Calculated properties

| Formula | Space group | Case | Functional | DOS near EF (about ±0.4 eV) [states/eV per atom] |
|---|---|---|---|---|
| In₂Al₂N₃P | Pm | neutral nitrogen antisite on the phosphorus site (NP), 32-atom simulation cell | GGA-PBEsol | 0.058 |